Crystal & Space group & Case & Theory & Remark & Result & measured \\
\hline
Co2IrPtNi4Si8 & Pm & - & DFT-r2SCAN & doubtful: it includes the strain energy of another functional's geometry & enthalpy of formation -0.53 eV per atom & - \\
HfS$_2$ (hafnium disulfide) & - & two-dimensional crystal & DFT-r2SCAN & - & electron affinity χ 5.03 eV & - \\
Sc$_5$AlN$_6$ (100) surface & #12 & 20.1 Å film & DFT (LDA) & - & electron affinity χ 3.75 eV & - \\
L10 NiAu (110) surface & - & 6.3 Å film & DFT-PBE & - & density of states N(E) averaged over approximately E$_F$ ± 0.2 eV 1.417 states/eV per atom; spin polarisation near the Fermi level -69.71 %; largest local spin magnetic moment μ$_{spin}$ 0.579 μ_B & - \\
MnZrO3 & R3c & - & DFT-PBEsol & not the ground state; doubtful & harmonic average of the effective mass of holes over crystal directions 2.553 m₀ & - \\
Ga$_2$Al$_4$PAs$_5$ & #156 & neutral As antisite on the Ga site (site 1 of 2), 36-atom cell, from the pure elements & revPBE & doubtful: it includes the strain energy of another functional's geometry & E$_{form}$ 2.12 eV & - \\
Ba$_2$SrSn$_3$O$_9$ & #164 & - & DFT-PBE & - & electron band mass 0.14 m₀ & - \\
A15 Mo$_3$Al & - & Ge-on-Al substitution, 1 in 8 & DFT-PBE & - & lattice constant a 4.965 angstrom; average distance from the dopant site to its 12 nearest neighbors 2.776 angstrom; change in average atomic volume -0.047 % & - \\
ordered AlSb$_{0.25}$As$_{0.75}$ & #215 & - & DFT-PBE & - & harmonic average of the effective mass of holes over crystal directions 0.186 m₀; modulus of rigidity (Hill average) 36.20 GPa; polycrystalline Young's modulus (Hill) 90.83 GPa; ω$_{max}$(Γ) of the simulation cell 375.6 1/cm; ΔE$_{mix}$ vs. F$\bar{4}$3m AlSb and F$\bar{4}$3m AlAs 28.07 meV atom⁻¹ & - \\
CsTiCl$_3$ (cesium titanium trichloride) & #221 & - & RPBE & not the ground state & net magnetization 0.40 μ_B/atom & - \\
Zn4SiGe3N8 & P1 & - & DFT-PBE & - & volume per atom 12.0 Å^3/atom & - \\
SiSn & P-6m2 & (0001) surface, 13.9 Å film, hydrogen-capped & HSE06@PBE & - & calculated band-gap energy 0.82 eV & - \\
SiO$_2$ (silica) & #4 & (100) facet, 4.3 Å film & r2SCAN+D3(BJ) & - & IP 8.77 eV & SiO2 (amorphous): ionisation energy 9.4 eV \\
Ta3WMo2 & Amm2 & neutral Ta vacancy (next to 4 Mo, 8 Ta and 2 W), 24-atom cell, from the pure elements & PET-OMAD-S (machine-learned potential) & - & E$_{form}$ 3.30 eV & - \\
InGaNAs (11$\bar{2}$0) surface & #156 & 3.8 Å film & DFT-PBEsol & - & calculated band-gap energy 1.76 eV & - \\
Mg$_3$NF$_3$ & #221 & neutral F-site vacancy, 28-atom cell & PBE+D3(BJ) & - & net magnetic moment of the simulation cell (spin only) 1 μ_B; largest local spin magnetic moment μ$_{spin}$ 0.288 μ_B & - \\